Computed values

Q: What does r2SCAN+rVV10 with HSE06 band edges give for Co on the Sn site (Co_Sn) in Sn3TeSe8 (R-3m, rhombohedral) (at the allowed chemical potentials that minimize its formation energy)?
A: The formation energy with the Fermi level at midgap is 0.54 eV.